Computed values

optB86b-vdW run on CsIrO2 (space group P-3m1) finished: formation energy = -0.89 eV per atom
hybrid DFT (HSE06) run on AlCoTi (space group I4mm) finished: formation energy = -0.28 eV per atom
r2SCAN+SOC run on La2PdSi (space group Amm2) finished: formation energy = -0.82 eV per atom
MACE-MPA-0 (machine-learned potential) run on Ge2LaSiZn (space group I4mm) finished: formation energy = -0.36 eV per atom
DFT (r2SCAN) run on Na2YAuI5Br (space group P1) finished: formation energy = -1.43 eV per atom
DFT (r2SCAN) run on CCuMgNi2 (space group P4/mmm) finished: formation energy = -0.03 eV per atom
hybrid DFT (HSE06) run on N2NbW2Zr (space group Amm2) finished: formation energy = -0.56 eV per atom
hybrid DFT (HSE06) run on Mo5W (space group P-3m1) finished: formation energy = 0.00 eV per atom
hybrid DFT (HSE06) run on Cd6MgSe3Te4 (space group R3m) finished: formation energy = -0.73 eV per atom
optB88-vdW run on RuY (space group P63/mmc) finished: formation energy = -0.33 eV per atom
MACE-MPA-0 (machine-learned potential) run on AlCuHg2Te4 (space group Cm) finished: formation energy = -0.24 eV per atom
PBEsol+SOC run on In2Se4Sr (space group I422) (remark: doubtful: it includes the strain energy of another functional's geometry) finished: formation energy = -0.94 eV per atom